Simulation summary

LiIr (P-6m2), start: r²SCAN | G0W0 from r2SCAN | G0W0 electron lifetime at 2 eV: 6.4 fs | G0W0 electron inelastic mean free path at 2 eV: 5.8 nm | quasihole lifetime at 2 eV from one-shot GW: 3.0 fs | hole IMFP at 2 eV (G0W0): 1.7 nm | G0W0 electron inelastic mean free path at 5 eV: 2.0 nm
Ni<sub>3</sub>SeS<sub>2</sub> (Imm2), start: r²SCAN | G0W0 from r2SCAN | G0W0 electron lifetime at 2 eV: 1.7 fs | G0W0 electron inelastic mean free path at 2 eV: 0.6 nm | quasihole lifetime at 2 eV from one-shot GW: 2.5 fs | hole IMFP at 2 eV (G0W0): 0.2 nm | G0W0 electron inelastic mean free path at 5 eV: 1.7 nm
C15b MgCu<sub>4</sub>Sn | G0W0 from r2SCAN | G0W0 electron lifetime at 2 eV: 18.2 fs | G0W0 electron inelastic mean free path at 2 eV: 18.0 nm | G0W0 electron inelastic mean free path at 5 eV: 3.9 nm | quasihole lifetime at 2 eV from one-shot GW: 24.0 fs | hole IMFP at 2 eV (G0W0): 4.5 nm
TaW<sub>3</sub> (Immm) | G0W0 from r2SCAN | G0W0 electron lifetime at 2 eV: 19.6 fs | G0W0 electron inelastic mean free path at 2 eV: 14.0 nm | G0W0 electron inelastic mean free path at 5 eV: 1.4 nm | quasihole lifetime at 2 eV from one-shot GW: 11.5 fs | hole IMFP at 2 eV (G0W0): 5.0 nm
TiTaN2 (P63/mmc) | G0W0 from r2SCAN | G0W0 electron lifetime at 2 eV: 1.9 fs | G0W0 electron inelastic mean free path at 2 eV: 0.5 nm | G0W0 electron inelastic mean free path at 5 eV: 0.4 nm | quasihole lifetime at 2 eV from one-shot GW: 6.6 fs | hole IMFP at 2 eV (G0W0): 3.1 nm
TiIn<sub>2</sub> (P6/mmm) | G0W0 from r2SCAN | G0W0 electron lifetime at 2 eV: 2.7 fs | G0W0 electron inelastic mean free path at 2 eV: 0.9 nm | G0W0 electron inelastic mean free path at 5 eV: 1.2 nm | quasihole lifetime at 2 eV from one-shot GW: 3.9 fs | hole IMFP at 2 eV (G0W0): 2.5 nm
Y<sub>2</sub>ScN<sub>2</sub>Cl (P6<sub>3</sub>/mmc), start: r²SCAN | G0W0 from r2SCAN | G0W0 electron lifetime at 2 eV: 3.3 fs | G0W0 electron inelastic mean free path at 2 eV: 1.2 nm | G0W0 electron inelastic mean free path at 5 eV: 0.3 nm
LuB<sub>3</sub>C (P4/mbm), start: r²SCAN | G0W0 from r2SCAN | G0W0 electron lifetime at 2 eV: 9.0 fs | G0W0 electron inelastic mean free path at 2 eV: 3.9 nm | quasihole lifetime at 2 eV from one-shot GW: 7.0 fs | hole IMFP at 2 eV (G0W0): 5.1 nm | G0W0 electron inelastic mean free path at 5 eV: 0.8 nm
LuB<sub>4</sub> (P4/mbm), start: r²SCAN | G0W0 from r2SCAN | G0W0 electron lifetime at 2 eV: 12.7 fs | G0W0 electron inelastic mean free path at 2 eV: 11.4 nm | quasihole lifetime at 2 eV from one-shot GW: 18.7 fs | hole IMFP at 2 eV (G0W0): 6.5 nm | G0W0 electron inelastic mean free path at 5 eV: 1.4 nm
Ti<sub>3</sub>MoC<sub>3</sub> (Cmcm) | G0W0 from r2SCAN | G0W0 electron lifetime at 2 eV: 7.9 fs | G0W0 electron inelastic mean free path at 2 eV: 2.1 nm | G0W0 electron inelastic mean free path at 5 eV: 0.5 nm | quasihole lifetime at 2 eV from one-shot GW: 9.2 fs | hole IMFP at 2 eV (G0W0): 2.3 nm
Cu<sub>3</sub>GaTe<sub>4</sub> (Pmn2<sub>1</sub>), start: r²SCAN | G0W0 from r2SCAN | G0W0 electron lifetime at 2 eV: 16.2 fs | G0W0 electron inelastic mean free path at 2 eV: 4.2 nm | quasihole lifetime at 2 eV from one-shot GW: 2.1 fs | hole IMFP at 2 eV (G0W0): 0.2 nm | G0W0 electron inelastic mean free path at 5 eV: 0.9 nm
CaTaN2 (R-3m), start: r²SCAN | G0W0 from r2SCAN | G0W0 electron lifetime at 2 eV: 3.2 fs | G0W0 electron inelastic mean free path at 2 eV: 1.7 nm | quasihole lifetime at 2 eV from one-shot GW: 3.4 fs | hole IMFP at 2 eV (G0W0): 1.6 nm | G0W0 electron inelastic mean free path at 5 eV: 1.2 nm